* m-ZrO2, Cl–Hf defect pair (ClO–HfZr), charge 0, spin 1/2, on the O site with 3 Zr at a mean 2.09 Å, about C1 symmetry, nucleus: Zr with 7 O at 2.06 to 2.29 Å, 3.12 Å from the atom with the most spin: r2SCAN on HSE06 geometries (remark: not checked against measurements) C_Q(⁹¹Zr) -8.28 MHz